Computed values

Calculations on ordered Si₀.₂₅Ge₀.₇₅O₂ (P-4m2, no. 115) with LDA (remark: doubtful: it includes the strain energy of another functional's geometry) yield an excess enthalpy over a mechanical mixture of Fd-3m SiO₂ and Fd-3m GeO₂ of 7.843 meV/atom.